First-principles data

Task: estimate the rev-vdW-DF2 result for the surface reaction MoBr4_ads → MoBr3_ads + Br_ads on Mo(110) with 3.6 × 10¹⁴ cm⁻² of preadsorbed C2H5 (1.12 nm² cell) (remark: this method missed its lab check on clean surfaces' barriers; the saddle has no imaginary mode on a rigid slab; the clean surface's value is doubtful; an earlier saddle may be higher; further bonds break past the saddle).
Answer: difference in gas-referenced transition-state energy between the covered and clean surfaces (covered − clean) 1.74 eV

Q: What does RPBE//rev-vdW-DF2 give for the surface reaction Ir(CH2CHCH2)(CO)3_ads → Ir(CH2CHCH)(CO)3_ads + H_ads on Ir(111) with 5.6 × 10¹⁴ cm⁻² of preadsorbed NH (1.61 nm² cell) (remark: the layer has a lower arrangement that the search missed; the barrier may be far too high, as the path may not begin at the reactant's lowest pose; the layer rearranges into a higher form than its reference, and a lower one may exist; the search may have missed a lower arrangement of the layer; the clean surface was searched harder than the layer)?
A: The difference in gas-referenced transition-state energy between the covered and clean surfaces (covered − clean) is 1.49 eV.

Task: estimate the rev-vdW-DF2 result for the reaction SiH3N(CH3)2* → SiH2N(CH3)2* + H* on Si-terminated TaSi2(10-12) precovered with 15.7 F per nm² (1.53 nm² cell) (remark: this method missed its lab check on clean surfaces' barriers; the layer has a lower arrangement that the search missed; the barrier may be too high, as the path starts above the reactants' lowest state; the surface itself rearranges; counts from the reactant's rearranged layer; the top may be too high, as its layer is in a higher form than the reactant's; the search may have missed a lower arrangement of the layer; may include a further rebuilding of the surface; it binds differently on the clean surface).
Answer: difference in gas-referenced transition-state energy between the covered and clean surfaces (covered − clean) 1.65 eV

Task: estimate the optB88-vdW//rev-vdW-DF2 result for the surface reaction CH3OH(ads) → CH2OH(ads) + H(ads) on Cp-covered Ru(0001) (1.9 Cp nm⁻²) (1.59 nm² cell) (remark: the same calculation in rev-vdW-DF2 missed its lab check on clean surfaces' barriers; the clean surface's cell may differ in width).
Answer: difference in gas-referenced transition-state energy between the covered and clean surfaces (covered − clean) 0.19 eV